Simulation summary

When a neutral tellurium vacancy (site 4 of 4) in a sheet of BiSbSeTe2 (20-site supercell, all Δμ = 0 relative to the elemental phases) is calculated with r2SCAN+D3(BJ) (remark: doubtful: it includes the strain energy of another functional's geometry), the defect formation energy is 1.4 eV.

We ran MACE-MPA-0+D3(BJ) (machine-learned potential) on a neutral sulfur vacancy (site 2 of 4) in ordered Mo0.25W0.75S2 (space group Imm2, orthorhombic) (24-site supercell, all Δμ = 0 relative to the elemental phases) and found that its defect formation energy is 3.5 eV.

When a two-dimensional (2D) nanosheet of BiSbSe3 is calculated with PBE+D3(BJ), the electron affinity is 5.0 eV.

When a carbon dopant on a nitrogen site (site 3 of 5) in ordered Ta0.2Nb0.8N (space group Amm2, orthorhombic) (C doping level: 20%) is calculated with DFT-LDA, the average DOS within approximately ±0.4 eV of the Fermi level is 0.328 states/eV per atom.